Simulation summary

rhombohedral iron palladium in R-3m, No. 166 by GGA-PBE → density of states within about 0.2 eV of the Fermi level 0.838 states/eV per atom, mean Fermi velocity 3.910 10⁵ m/s, spin polarisation near the Fermi level -67.64 %, largest spin moment on one atom 2.935 μB [observed: FePd (CuAuI type, P4/mmm): ordered moment 2.85 μB (for Fe)]
rhombohedral Nb₂CN in R-3m, No. 166, -0.5% biaxial strain in the (10-10) plane by GGA-PBEsol → density of states within about 0.2 eV of the Fermi level 0.316 states/eV per atom, mean Fermi velocity 7.391 10⁵ m/s, energy relative to the unstrained cell 1.197 meV/atom, mean in-plane stress, positive in tension -3.228 GPa
face-centered cubic copper by GGA-PBE → density of states within about 0.2 eV of the Fermi level 0.306 states/eV per atom, mean Fermi velocity 10.79 10⁵ m/s, elastic constant C11 179.1 GPa, elastic constant C12 124.2 GPa [observed: C11 176 GPa (fcc), C12 121 GPa (fcc, single crystal, 298 K)]
Cs2NaCoF6 in Fm-3m, -1.5% uniaxial strain along [111], other dimensions held by GGA-PBE (remark: doubtful: the average over energy may be far from the value at the Fermi level itself, and can even change the other way) → density of states within about 0.2 eV of the Fermi level 0.756 states/eV per atom
orthorhombic ordered Hf₀.₅Zr₀.₅VSi₂ in Pmmm, No. 47 by GGA-PBE → density of states within about 0.2 eV of the Fermi level 0.557 states/eV per atom
hexagonal Nb₅CN₄ in P-6m2, No. 187, at 3 GPa by GGA-PBEsol → density of states within about 0.2 eV of the Fermi level 0.293 states/eV per atom
orthorhombic Ag₂NiSn in Pmmn, No. 59, at 20 GPa by GGA-PBEsol → density of states within about 0.2 eV of the Fermi level 0.359 states/eV per atom
cubic titanium carbide in Fm-3m, No. 225, on the lattice of HfC by revPBE → density of states within about 0.2 eV of the Fermi level 0.171 states/eV per atom, mean Fermi velocity 5.439 10⁵ m/s
B2 ruthenium aluminide, -1.5% biaxial strain in the (111) plane by TPSS → density of states within about 0.2 eV of the Fermi level 0.758 states/eV per atom, mean Fermi velocity 5.719 10⁵ m/s
tetragonal ordered Ta₀.₅Nb₀.₅C in P4/mmm, No. 123 by GGA-PBE → density of states within about 0.2 eV of the Fermi level 0.340 states/eV per atom, mean Fermi velocity 8.570 10⁵ m/s, shear modulus (Hill average) 214.4 GPa, Young's modulus (Hill average) 523.7 GPa, elastic constant C11 588.0 GPa, elastic constant C12 220.4 GPa
rhombohedral PbGeCSi in R3m, No. 160, at 4 GPa by r2SCAN meta-GGA → density of states within about 0.2 eV of the Fermi level 0.330 states/eV per atom, mean Fermi velocity 10.12 10⁵ m/s
orthorhombic Hf₂MoN₃ in Immm, No. 71, at 12 GPa by GGA-PBE → density of states within about 0.2 eV of the Fermi level 0.372 states/eV per atom